* isolated neutral Li–Pt atom pair, collision: head-on, energy: CM frame, electronic state: lowest found: scalar-relativistic LDA (remark: not checked against measurements; lacks spin-orbit coupling, which matters here) closest-approach distance at 1 eV 1.435 Å, closest-approach distance at 3 eV 1.340 Å, closest-approach distance at 10 eV 1.165 Å, closest-approach distance at 30 eV 0.967 Å, closest-approach distance at 100 eV 0.737 Å
* isolated neutral H–Hg atom pair, collision: head-on, energy: CM frame, electronic state: lowest found: scalar-relativistic MP2 (remark: not checked against measurements) closest-approach distance at 1000 eV 0.2277 Å, closest-approach distance at 3000 eV 0.1327 Å
* an isolated pair of neutral F and V atoms, lowest electronic state found, head-on collision, by centre-of-mass energy: scalar-relativistic ωB97M-V (remark: not checked against measurements) closest-approach distance at 1 eV 1.296 Å, closest-approach distance at 3 eV 1.251 Å, closest-approach distance at 10 eV 1.145 Å, closest-approach distance at 30 eV 0.980 Å, closest-approach distance at 100 eV 0.753 Å, closest-approach distance at 300 eV 0.568 Å
* isolated neutral Cr–Pd atom pair, collision: head-on, energy: CM frame, electronic state: lowest found: scalar-relativistic LDA (remark: not checked against measurements) closest-approach distance at 1000 eV 0.599 Å, closest-approach distance at 3000 eV 0.4179 Å
* isolated neutral Sc–Cr atom pair, collision: head-on, energy: CM frame, electronic state: lowest found: scalar-relativistic PBE0 (remark: not checked against measurements) closest-approach distance at 1 eV 1.714 Å, closest-approach distance at 3 eV 1.540 Å, closest-approach distance at 10 eV 1.348 Å, closest-approach distance at 30 eV 1.143 Å, closest-approach distance at 100 eV 0.901 Å, closest-approach distance at 300 eV 0.692 Å
* an isolated pair of neutral S and Ga atoms, lowest electronic state found, head-on collision, by centre-of-mass energy: scalar-relativistic PBE0 (remark: not checked against measurements) closest-approach distance at 1 eV 1.587 Å, closest-approach distance at 3 eV 1.527 Å, closest-approach distance at 10 eV 1.389 Å, closest-approach distance at 30 eV 1.191 Å, closest-approach distance at 100 eV 0.922 Å, closest-approach distance at 300 eV 0.701 Å
* isolated neutral Lu–W atom pair, collision: head-on, energy: CM frame, electronic state: lowest found: scalar-relativistic r2SCAN (remark: not checked against measurements; lacks spin-orbit coupling, which matters here) closest-approach distance at 1 eV 1.896 Å, closest-approach distance at 3 eV 1.800 Å, closest-approach distance at 10 eV 1.628 Å, closest-approach distance at 30 eV 1.427 Å, closest-approach distance at 100 eV 1.186 Å
* an isolated pair of neutral N and P atoms, lowest electronic state found, head-on collision, by centre-of-mass energy: scalar-relativistic LDA (remark: not checked against measurements) closest-approach distance at 1 eV 1.131 Å, closest-approach distance at 3 eV 1.104 Å, closest-approach distance at 10 eV 1.035 Å, closest-approach distance at 30 eV 0.917 Å, closest-approach distance at 100 eV 0.716 Å, closest-approach distance at 300 eV 0.4908 Å